DFT results

gas-phase abstraction Sc(Me-amd)3 + CH3 → Sc(CH3NC(CH3)NCH2)(Me-amd)2 + CH4, Me-amd: N,N'-dimethylacetamidinate by ωB97X-D3(BJ) → entropy of reaction at 298 K and 1 bar -4.2 J/(mol K), ZPE correction to ΔH<sub>rxn</sub> 4.4 kJ mol⁻¹